First-principles data

Within r²SCAN+U+rVV10, MgCo4(TeO3)4Cl2 [C2/c] is found to have a magnetic moment per atom of 0.0 μB/atom.
Ag6AlF12 [R-3] was studied in DFT-r2SCAN (remark: the magnetic order is undecided), where its magnetic moment per atom equals 0.2 μB/atom.
Hf₆RuGa₂(202̄1) surface [P6̄2m] was studied in DFT-r2SCAN, where its γ_surf equals 2.0 J/m².
Cr₃P [I4̄] was studied in DFT-PBEsol, where its modulus of rigidity (G) equals 119 GPa and its Young's modulus E equals 309 GPa.